DFT (r2SCAN) predicts that Ca2Zn15In2 (R-3m) has an abs(C_Q) for In of 141 MHz and a highest-frequency In NQR line of 23.5 MHz. DFT (r2SCAN) predicts that Nb2Pd8Ga (Immm) has an abs(C_Q) for Ga of 22.0 MHz and a highest-frequency Ga NQR line of 12.3 MHz. DFT (r2SCAN) gives CaRuB4 (Cmmm) an abs(C_Q) for Ru of 34.4 MHz and a highest-frequency Ru NQR line of 9.68 MHz. DFT (r2SCAN) predicts that Ba2RhAgGa (P4/nmm) has an abs(C_Q) for Ga of 6.93 MHz and a highest-frequency Ga NQR line of 3.47 MHz. DFT (r2SCAN) predicts that SrCaZnSi3 (Fmmm) has an abs(C_Q) for Ca of 0.699 MHz, a highest-frequency Ca NQR line of 0.150 MHz, an electric field gradient V_zz at Zn of 3.93 ×10²¹ V/m², a (V_xx − V_yy)/V_zz at the Zn site of 0.32, an abs(C_Q) for Zn of 11.6 MHz and a highest-frequency Zn NQR line of 3.41 MHz. DFT (r2SCAN) predicts that Hf2AlGe4 (P-4m2) has an abs(C_Q) for Al of 0.500 MHz and a highest-frequency Al NQR line of 0.150 MHz. DFT (r2SCAN) gives Hf2ZrNiPd3As4 (Pm) an abs(C_Q) for Ni of 5.26 MHz and a highest-frequency Ni NQR line of 2.64 MHz. DFT (r2SCAN) predicts that LaRh2GaSb (P4/nmm) has an abs(C_Q) for Ga of 2.51 MHz, a highest-frequency Ga NQR line of 1.25 MHz, an electric field gradient V_zz at Sb of -3.77 ×10²¹ V/m², a (V_xx − V_yy)/V_zz at the Sb site of 0.00, an abs(C_Q) for Sb of 49.6 MHz and a highest-frequency Sb NQR line of 14.9 MHz. r2SCAN+rVV10 gives C26H22Br2N2O2 (P-1) an abs(C_Q) for N of 1.60 MHz, a highest-frequency N NQR line of 1.36 MHz, an electric field gradient V_zz at Br of 6.48 ×10²¹ V/m², a (V_xx − V_yy)/V_zz at the Br site of 0.26, an abs(C_Q) for Br of 48.4 MHz and a highest-frequency Br NQR line of 24.4 MHz. DFT (r2SCAN) predicts that Sr2ZnGe2OS6 (P-421m) has an abs(C_Q) for Zn of 2.80 MHz, a highest-frequency Zn NQR line of 0.841 MHz, an electric field gradient V_zz at Ge of 7.40 ×10²¹ V/m², a (V_xx − V_yy)/V_zz at the Ge site of 0.75, an abs(C_Q) for Ge of 35.1 MHz and a highest-frequency Ge NQR line of 5.57 MHz. DFT (r2SCAN) gives Sc4CoPd2Ag (R-3m) an abs(C_Q) for Pd of 6.14 MHz, a highest-frequency Pd NQR line of 1.84 MHz, an electric field gradient V_zz at Ag of -1.87 ×10²¹ V/m² and a (V_xx − V_yy)/V_zz at the Ag site of 0.00. r2SCAN+rVV10 predicts that In2Sn3Bi2 (Pnnm) has an abs(C_Q) for Bi of 166 MHz and a highest-frequency Bi NQR line of 26.8 MHz. DFT (r2SCAN) gives CaPdZnAl (R3m) an abs(C_Q) for Pd of 144 MHz, a highest-frequency Pd NQR line of 43.2 MHz, an electric field gradient V_zz at Zn of 8.32 ×10²¹ V/m², a (V_xx − V_yy)/V_zz at the Zn site of 0.00, an abs(C_Q) for Zn of 24.5 MHz and a highest-frequency Zn NQR line of 7.36 MHz. DFT (r2SCAN) gives Ti2NH (P3m1) an abs(C_Q) for H of 0.023 MHz and a highest-frequency H NQR line of 0.018 MHz. DFT (r2SCAN) gives SrCaSi (P4/nmm) an abs(C_Q) for Ca of 0.332 MHz, a highest-frequency Ca NQR line of 0.071 MHz, an electric field gradient V_zz at Si of 0.48 ×10²¹ V/m² and a (V_xx − V_yy)/V_zz at the Si site of 0.00. DFT (r2SCAN) predicts that CaPdCuZn (R3m) has an abs(C_Q) for Pd of 132 MHz, a highest-frequency Pd NQR line of 39.5 MHz, an electric field gradient V_zz at Cu of 5.77 ×10²¹ V/m², a (V_xx − V_yy)/V_zz at the Cu site of 0.00, an abs(C_Q) for Cu of 30.7 MHz and a highest-frequency Cu NQR line of 15.3 MHz.